Calculated properties

Formula	Symmetry	Case	Method	Remark	Result
orthorhombic VIr5	Cmmm, orthorhombic	(100) surface plane, 7.6-Å-thick slab	rMS-RPBEl	doubtful: it includes the strain energy of another functional's geometry	γ_surf 3.44 J m⁻²
SiTe2	-	neutral Si vacancy in a sheet, 24-atom cell	r2SCAN	-	electron affinity (EA) 3.85 eV
rock-salt cadmium(II) selenide	-	strontium atom occupying a cadmium lattice site, substitution level 1/16	PET-MAD-S 1.6 (machine-learned potential)	-	substitution energy E_sub -3.19 eV
rhombohedral Ti4Co7Ge3Si3	R3m, rhombohedral	-	HSE06	-	N(E) within ~0.4 eV of EF 0.601 states/eV per atom